compound; symmetry; system; method; remark; result
gas-phase reaction NH3 + Si(OH)3(Si(OH)3) → SiH(OH)3 + Si(OH)3(NH2); -; "second reactant: a molecular model of an oxygen vacancy, which is an Si-Si bond; surface modeled: silica"; PW6B95-D3(BJ)//ωB97X-D3(BJ); "not checked against measurements; another of the model's groups binds in the highest saddle, which may lie too low; one step's saddle wasn't found in DFT"; transition-state enthalpy at 298 K (relative to the separated reactants, singlet path, step 1 of 2) 79.6 kJ/mol
the reaction Mo((CH3)3CN)2Cl* → Mo((CH3)3CN)2* + Cl* on Mo(110); -; -; rev-vdW-DF2; "this method puts whole depositions too far uphill; a ligand is bound by another atom than usual"; reaction energy (each species adsorbed separately) -1.04 eV
rutile SnO2; P42/mnm; Re on Sn's site, in the growth that favours it most, with chemical potentials relative to the elements of 0 eV for Re and -0.68 eV for Sn; r2SCAN with HSE06 band edges; not checked against measurements; "formation energy with Fermi level at valence band top (charge +3) -4.50 eV; formation energy with Fermi level at valence band top (charge +2) -4.03 eV; formation energy with Fermi level at valence band top (charge +1) -2.16 eV; formation energy with Fermi level at valence band top (charge 0) 0.48 eV; formation energy with Fermi level in mid gap -1.18 eV"
bare W(110); -; "reaction HfCpCl3 → Hf(C5H5)Cl2* + Cl* (HfCpCl3 = trichloro(cyclopentadienyl)hafnium) at a full inhibitor layer of aniline (bound by aniline → C6H6N* + ½ H2; 2.0 per nm²), less one molecule per cell,, 1.48 nm² cell"; r2SCAN+rVV10; not checked against measurements; reaction energy (from the separated reactants to the adsorbed products) -2.80 eV
Mo(CO)₆ adsorbed on silicon (100)-(2×1) with one OH and one H on every dimer, the OH groups lined up on the same side of the row; -; 0.85 intact molecules per nm²; RPBE-D3//r2SCAN+rVV10; not checked against measurements; adsorption energy (negative if bound) -0.42 eV
H-elimination step cyclo[CCCH₂CH₂CCCH₂CH]* → cyclo[CCCH₂CHCCCHCH₂]* + H* on an Ir(211) slab; -; -; harmonic transition-state theory on optB88-vdW//rev-vdW-DF2; the same calculation in rev-vdW-DF2 missed its lab check on barriers; "log10 of the forward rate constant in s⁻¹ (200 °C) 5.0; log10 of the forward rate constant in s⁻¹ (300 °C) 6.4; log10 of the forward rate constant in s⁻¹ (400 °C) 7.4; log10 of the backward rate constant in s⁻¹ (300 °C, per site at unit coverages) 4.2"
isolated neutral C–Ir diatomic system; -; lowest potential curve found, separated-atom asymptote set to zero; scalar-relativistic PBE0; "not checked against measurements; lacks spin-orbit coupling, which matters here"; "interaction energy (0.8 Å apart) 122.6 eV; interaction energy (0.9 Å apart) 66.88 eV; interaction energy (1 Å apart) 34.93 eV; interaction energy (1.1 Å apart) 16.29 eV; interaction energy (1.2 Å apart) 5.324 eV; interaction energy (1.3 Å apart) -1.034 eV"
Sn–SH bond cleavage in gas-phase Sn(SH); -; -; r2SCAN-D4//ωB97X-D3(BJ); "not checked against measurements; an atom's spin-orbit lowering may be too small"; bond dissociation energy at 0 K 3.05 eV
interstitial H in non-crystalline In-Ga oxide of metal ratio In:Ga = 3:1; -; electron chemical potential at the CBM, ½H₂ as the reservoir; DFT-r2SCAN; "a learned potential made the glass; not checked against measurements; some of its traps are shallow in r2SCAN, and may ionise in a larger cell"; "standard deviation over sites of the formation energy (charge -1) 0.47 eV; standard deviation over sites of the formation energy (charge -1, counting only the hydride at -1) 0.32 eV"
CHC(CH)O* dissociation to CHC(C)O* + H* at the (101̄5) surface of ruthenium; -; -; RPBE//rev-vdW-DF2; not checked against measurements; reaction energy (each species adsorbed separately) -0.22 eV
CHCHCHCHCH adsorbed on the N/Ti-terminated TiN(100) surface; -; -; optB88-vdW//rev-vdW-DF2; the same calculation in rev-vdW-DF2 missed its lab check; formation energy (against CH4(g) and H2(g)) 6.72 eV
Ge vacancy near the SiO₂/Si₀.₇₅Ge₀.₂₅(001) interface (Si₀.₇₅Ge₀.₂₅ strained to Si); -; 0.5 Å from interface 1 on the Si₀.₇₅Ge₀.₂₅ side, at a site with 1 Ge and 3 Si nearest neighbours; DFT-HSE06; "one site in one model; shallow levels aren't counted; includes a wider rearrangement of the stack"; stable charge across the gap of Si0.75Ge0.25 0.00 e
gaseous SnMe3(OMe); -; name: methoxotrimethyltin; binary-encounter-Bethe (BEB) theory on Hartree-Fock orbitals with an ωB97M-V threshold; not checked against measurements; "electron-impact ionization rate coefficient (Maxwellian electrons, kT = 2 eV) 3.7e-16 m³/s; electron-impact ionization rate coefficient (Maxwellian electrons, kT = 3 eV) 3e-15 m³/s; electron-impact ionization rate coefficient (Maxwellian electrons, kT = 5 eV) 2.1e-14 m³/s; electron-impact ionization rate coefficient (Maxwellian electrons, kT = 10 eV) 1.1e-13 m³/s"
gas-phase DEA reaction NbO₂F + e⁻ → NbOF + O⁻; -; -; B2GP-PLYP-D3(BJ)//ωB97X-D3(BJ); not checked against measurements; thermochemical threshold energy at 0 K 5.57 eV
β-Ga2O3; C2/m; interstitial Br, in the lowest form on its migration path; DFT-r2SCAN; not checked against measurements; "relaxation volume (charge +1, Fermi level at the valence band top) 23.1 Å³; relaxation volume (charge +1, Fermi level at the conduction band bottom) 30.3 Å³"
gaseous Ga(NH2); -; name: amidogallium; ωB97X-D3(BJ); -; Ga-N distance 1.868 Å